1. AsCu<sub>2</sub>NiS<sub>4</sub> (space group I-42m), Ag<sub>Cu</sub>, 1 in 8: SevenNet-l3i5 (machine-learned potential) substitution energy E<sub>sub</sub> 0.54 eV
2. CaPt<sub>5</sub>Y<sub>4</sub> (space group P4/mmm): GGA-PBEsol computed energy gap 0.00 eV
3. IrRu<sub>2</sub>Sc<sub>3</sub> (space group P4/mmm), Ru<sub>Sc</sub>[0] (next to 4 Ir and 4 Ru), 24-atom cell: r²SCAN density of states within about 0.4 eV of the Fermi energy 0.581 states/eV per atom
4. ordered Mg<sub>0.4</sub>Zn<sub>0.6</sub>S(100) slab (space group I-4m2), 7.7 Å film: HISS computed minimum vertical band gap 4.351 eV